First-principles data

Calculations on Ca on Al's site next to N on O's site in α-Al2O3 [R-3c] (charge -1, spin 1/2, about C1 symmetry, nucleus: Al with 5 O at 1.88 to 1.97 Å and 1 N at 1.96 Å, 1.96 Å from the atom with the most spin) with DD-PBE0 on HSE06 geometries (remark: the isotropic part lacks core polarization) yield a ²⁷Al isotropic hyperfine coupling constant of -21.7 MHz and a ²⁷Al dipolar hyperfine coupling b (A∥ = a_iso + 2b) of 1.08 MHz.
Calculations on the Hf-Hf pair (HfAl–HfAl) in 2H-aluminium nitride (charge +1, spin 1/2, about Cs symmetry, nucleus: Al with 4 N at 1.88 to 1.90 Å, 5.34 Å from the atom with the most spin) with DD-PBE0 on HSE06 geometries (remark: the isotropic part lacks core polarization) yield a ²⁷Al isotropic hyperfine coupling constant of 12.2 MHz and a ²⁷Al dipolar hyperfine coupling b (A∥ = a_iso + 2b) of 0.76 MHz.